[r²SCAN] cotunnite HfO₂, -3% strain along [010], no Poisson relaxation: average nearest-neighbor distance = 2.130 Å, shortest Hf nearest-neighbour distance = 2.097 Å, maximum first-shell bond length around hafnium = 2.482 Å
[r²SCAN] Ni₃Si (I4/mmm), at the lattice parameters of Ni₃Ge: average nearest-neighbor distance = 2.476 Å, mean distance between the silicon site and the 12 closest atoms = 2.501 Å